{"formula": "Tl4Zr3Se8", "sg": "R-3m", "xc": "DFT-HSE06", "theoretical minimum direct band gap [eV]": 0.13}
{"formula": "Cu3ZrTeI5", "sg": "P3_1", "xc": "DFT-HSE06", "theoretical minimum direct band gap [eV]": 1.84, "theoretical band gap with SOC [eV]": 1.64}